Computed values

Crystal, Case, Method, log10 of the forward rate constant in s⁻¹ at 200 °C, log10 of the forward rate constant in s⁻¹ at 300 °C, log10 of the forward rate constant in s⁻¹ at 400 °C, "Common logarithm of the rate constant of the back reaction in s⁻¹ per site, at 300 °C and unit coverages", log10 of the reactive sticking probability at 300 °C
reaction Hdmpd* → dmpd* + H* on Ru(10-11), "Hdmpd: 2,4-dimethyl-1,3-pentadiene, dmpd: 2,4-dimethylpentadienyl", harmonic transition-state theory on RPBE//rev-vdW-DF2, 8.8, 9.5, 10.0, 5.4, -2.7